First-principles data

DFT-PBEsol predicts that a neutral carbon interstitial defect (C_i) in HfMoSi in No. 62 (24-atom supercell) has a mean density of states in a window of roughly ±0.4 eV centred on EF of 0.490 states/eV per atom.
r2SCAN+D3(BJ) predicts that tin incorporated on the arsenic sublattice (Sn_As) in AsNaRb2 in No. 194 (substituted fraction x = 1/8) has a substitutional energy of 1.7 eV.
SevenNet-0 (machine-learned potential) gives Cu2S2SnTe in No. 9 a formation enthalpy of -0.3 eV per atom.
DFT-HSE06 gives the (1 0 0) surface of Al3Ni2Ru3Ti2 in No. 12 (film thickness 11.9 Å) a vacuum work function of 3.7 eV.